formula; case; theory; remark; frequency of the highest harmonic H mode [cm⁻¹]; Bader charge of the hydrogen atom [e]
amorphous indium gallium zinc oxide (In:Ga:Zn = 3:1:2 in atomic ratio) with interstitial hydrogen; -1 charge state, H–Ga and H–In bond lengths 1.58 and 2.24 Å, shortest H···O distance 2.64 Å; r²SCAN; "a learned potential made the glass; this method's wavenumbers just missed their lab check"; 1836; -0.43